When In$_{2}$Al$_{2}$PBi$_{3}$ [P3m1, No. 156] is calculated with PET-MAD-S 1.6 (machine-learned potential), the Hill-averaged shear modulus G$_{H}$ is 21.41 GPa, the polycrystalline Young's modulus (Hill) is 55.45 GPa, the c$_{11}$ is 74.05 GPa, the c$_{12}$ is 32.12 GPa, the c$_{13}$ is 25.31 GPa and the c$_{33}$ is 92.82 GPa.
When PbSi$_{3}$ [Fmm2, No. 42] is calculated with PET-OMAD-S (machine-learned potential), the Hill-averaged shear modulus G$_{H}$ is 25.30 GPa, the polycrystalline Young's modulus (Hill) is 66.35 GPa, the Hill-averaged Poisson ratio is 0.311, the speed of sound (longitudinal, polycrystalline) is 4.421 km/s, the polycrystalline transverse sound velocity is 2.314 km/s and the θ$_{D}$ from elastic constants is 261.4 K.
When CdSn$_{4}$Te$_{5}$ [I4/mmm, No. 139] is calculated with PET-OMat-S (machine-learned potential), the Hill-averaged shear modulus G$_{H}$ is 20.43 GPa, the polycrystalline Young's modulus (Hill) is 52.41 GPa, the c$_{11}$ is 64.13 GPa, the c$_{12}$ is 39.43 GPa, the c$_{13}$ is 15.13 GPa and the c$_{33}$ is 93.89 GPa.
We ran PET-OMAD-S (machine-learned potential) on Sr$_{3}$Zn$_{4}$ [Immm, No. 71] and found that its Hill-averaged shear modulus G$_{H}$ is 12.33 GPa, its polycrystalline Young's modulus (Hill) is 32.09 GPa, its Hill-averaged Poisson ratio is 0.301, its speed of sound (longitudinal, polycrystalline) is 3.104 km/s, its polycrystalline transverse sound velocity is 1.657 km/s and its θ$_{D}$ from elastic constants is 182.2 K.
We ran PET-OMat-S (machine-learned potential) on YRh$_{3}$Sn$_{2}$ [P6mm, No. 183] and found that its Hill-averaged shear modulus G$_{H}$ is 61.81 GPa, its polycrystalline Young's modulus (Hill) is 158.5 GPa, its c$_{11}$ is 198.9 GPa, its c$_{12}$ is 68.34 GPa, its c$_{13}$ is 78.07 GPa and its c$_{33}$ is 253.5 GPa.
We ran MACE-MPA-0 (machine-learned potential) on Cs2LuAgBr6 [Fm-3m] and found that its Hill-averaged shear modulus G$_{H}$ is 7.82 GPa, its polycrystalline Young's modulus (Hill) is 20.81 GPa, its c$_{11}$ is 30.52 GPa, its c$_{12}$ is 15.53 GPa, its c$_{44}$ is 8.04 GPa and its Hill-averaged Poisson ratio is 0.331.
When ZrCdAg$_{2}$ [I-4m2, No. 119] is calculated with PET-OMAD-S (machine-learned potential), the Hill-averaged shear modulus G$_{H}$ is 27.32 GPa, the polycrystalline Young's modulus (Hill) is 75.53 GPa, the c$_{11}$ is 171.7 GPa, the c$_{12}$ is 46.74 GPa, the c$_{13}$ is 102.7 GPa and the c$_{33}$ is 116.6 GPa.
We ran PET-OMat-S (machine-learned potential) on RhCo$_{7}$ [Fm-3m, No. 225] and found that its Hill-averaged shear modulus G$_{H}$ is 89.01 GPa, its polycrystalline Young's modulus (Hill) is 226.2 GPa, its c$_{11}$ is 229.7 GPa, its c$_{12}$ is 131.7 GPa, its c$_{44}$ is 132.6 GPa and its Hill-averaged Poisson ratio is 0.271.
We ran MACE-MPA-0 (machine-learned potential) on Sc$_{4}$Zr$_{2}$In$_{2}$ON [I4/mmm, No. 139] and found that its Hill-averaged shear modulus G$_{H}$ is 68.06 GPa, its polycrystalline Young's modulus (Hill) is 167.1 GPa, its largest normal-mode wavenumber at the simulation cell's Brillouin-zone center is 427.3 cm-1, its mixing energy relative to Sc$_{2}$ZrInO and Sc$_{2}$ZrInN in the P4/mmm structure is -8.653 meV/atom, its Hill-averaged Poisson ratio is 0.228 and its speed of sound (longitudinal, polycrystalline) is 5.816 km/s.
When HfRu2Si [Fm-3m] is calculated with GGA-PBEsol, the Hill-averaged shear modulus G$_{H}$ is 116.2 GPa, the polycrystalline Young's modulus (Hill) is 301.9 GPa, the c$_{11}$ is 446.4 GPa, the c$_{12}$ is 152.9 GPa and the c$_{44}$ is 99.32 GPa.
When ZrAgGa$_{2}$ [P4/mmm, No. 123] is calculated with MACE-MPA-0 (machine-learned potential), the Hill-averaged shear modulus G$_{H}$ is 50.40 GPa, the polycrystalline Young's modulus (Hill) is 129.2 GPa, the c$_{11}$ is 140.5 GPa, the c$_{12}$ is 64.86 GPa, the c$_{13}$ is 79.72 GPa and the c$_{33}$ is 167.1 GPa.
We ran PET-OMAD-S (machine-learned potential) on Rb$_{2}$LiIrI$_{6}$ [P-3m1, No. 164] and found that its Hill-averaged shear modulus G$_{H}$ is 6.86 GPa, its polycrystalline Young's modulus (Hill) is 16.35 GPa, its c$_{11}$ is 18.05 GPa, its c$_{12}$ is 4.42 GPa, its c$_{13}$ is 3.40 GPa and its c$_{33}$ is 21.18 GPa.
When Sc$_{2}$SnSe$_{2}$S$_{2}$ [Cm, No. 8] is calculated with PET-OMat-S (machine-learned potential), the Hill-averaged shear modulus G$_{H}$ is 27.49 GPa, the polycrystalline Young's modulus (Hill) is 69.01 GPa, the largest normal-mode wavenumber at the simulation cell's Brillouin-zone center is 306.4 cm-1, the mixing energy relative to Sc$_{2}$SnSe$_{4}$ and Sc$_{2}$SnS$_{4}$ in the C2/m structure is 1.259 meV/atom, the Hill-averaged Poisson ratio is 0.255 and the speed of sound (longitudinal, polycrystalline) is 4.546 km/s.
When BaSr3Mg4 [Im-3m] is calculated with PET-OMAD-S (machine-learned potential), the Hill-averaged shear modulus G$_{H}$ is 11.04 GPa, the polycrystalline Young's modulus (Hill) is 27.70 GPa, the largest normal-mode wavenumber at the simulation cell's Brillouin-zone center is 169.5 cm-1, the mixing energy relative to BaMg and SrMg in the Pmma structure is 5.336 meV/atom, the Hill-averaged Poisson ratio is 0.255 and the speed of sound (longitudinal, polycrystalline) is 3.424 km/s.
We ran SevenNet-l3i5 (machine-learned potential) on GaAl$_{3}$BP$_{5}$ [R3m, No. 160] and found that its Hill-averaged shear modulus G$_{H}$ is 33.45 GPa, its polycrystalline Young's modulus (Hill) is 88.00 GPa, its c$_{11}$ is 111.4 GPa, its c$_{12}$ is 66.22 GPa, its c$_{13}$ is 44.55 GPa and its c$_{33}$ is 190.7 GPa.
We ran SevenNet-l3i5+D3(BJ) (machine-learned potential) on NaGeAs [R3m, No. 160] and found that its Hill-averaged shear modulus G$_{H}$ is 15.47 GPa, its polycrystalline Young's modulus (Hill) is 39.11 GPa, its c$_{11}$ is 57.95 GPa, its c$_{12}$ is 23.74 GPa, its c$_{13}$ is 12.83 GPa and its c$_{33}$ is 40.66 GPa.